First-principles data

orthorhombic Cd₃F₂Br₂Cl₂ in Fmmm | PBEsol (remark: doubtful: the cell and its end members may not have kept one structure) | Cd₃F₂Br₄–Cd₃F₂Cl₄ mixing energy (I4/mmm endmembers as reference): -0.705 meV per atom